{"compound": "gaseous Rh(NH2)4F2", "method": "ωB97M-V//ωB97X-D3(BJ)", "remark": "spin-contaminated", "energy of the quartet relative to the doublet [kJ/mol]": 38.6}